According to r2SCAN on r2SCAN+rVV10 geometries, a C atom (bonded to 2 H and 2 C; 2.7 Å above the adsorbate-free surface's top heavy atom) of intact adsorbed BuSH on bare cubic TaN(100), distorted (coverage 0.65 per nm²) (remark: the thin slab distorts; the surface is metastable, as it has a lower form; the hole is probably overscreened in this small cell) has a final-state partial charge on C from Bader analysis, including the charge of the core hole of -1.05 e and a screening electrons gained by the adsorbate with the core hole (Bader count, which overstates charge transfer) of 0.53.
At the r2SCAN on r2SCAN+rVV10 geometries level, a C atom (in C2H6Al; bonded to 3 H and Al) of the adsorbed product of the step AlMe3 → AlMe2* + Me* on wurtzite (B4) ZnO with a bare (10-10) surface (0.75 nm⁻² coverage) (remark: the product may have lower forms) shows a ground-state Bader charge of C of -0.69 e, a final-state partial charge on C from Bader analysis, including the charge of the core hole of -1.36 e and a screening electrons gained by the adsorbate with the core hole (Bader count, which overstates charge transfer) of 0.13.
According to r2SCAN on r2SCAN+rVV10 geometries, a C atom (bonded to H, 2 C and Co; one of 3 alike) of intact adsorbed CoCp2 on clean Rh(111) surface (1.01 nm⁻² coverage) (remark: partly dissociated, with a bond stretched by over 18%; includes a rearrangement of the slab) has a ground-state Bader charge of C of -0.12 e, a final-state partial charge on C from Bader analysis, including the charge of the core hole of -1.27 e, a screening electrons gained by the adsorbate with the core hole (Bader count, which overstates charge transfer) of 0.92 and a CLS_max − CLS_min for C 1s over like atoms (initial state) of 0.20 eV.